Compound, Space group, Case, experiment, Functional, Calculated band gap [eV]
cadmium(II) sulfide (CdS), "P3m1, #156", -, CdS (hexagonal (greenockite)): band gap = 2.42 eV (direct), HSE06 hybrid DFT, 2.20
Co2Ni3Mn, "Amm2, #38", -, -, GGA-PBEsol, 0.00
VTa2Se4, C2/m, -, -, r2SCAN meta-GGA, 0.00
SnTi2N, "P6_3/mmc, #194", -1% biaxial strain in the (0001) plane, -, r2SCAN meta-GGA, 0.00